Formula, Symmetry, Case, Functional, Result
Co3 Si1, -, "(100) thin film, about 8 Å thick", DFT (r2SCAN), density of states N(E) averaged over approximately E_F ± 0.2 eV 0.580 states/eV per atom; spin polarisation in the vicinity of the Fermi level -46.35 %; maximum spin magnetic moment on a single atom 1.796 Bohr magnetons
As1 Pd5 V1, #123, -, DFT (r2SCAN), density of states N(E) averaged over approximately E_F ± 0.4 eV 0.511 states/eV per atom; spin polarisation in the vicinity of the Fermi level 56.98 %; maximum spin magnetic moment on a single atom 2.079 Bohr magnetons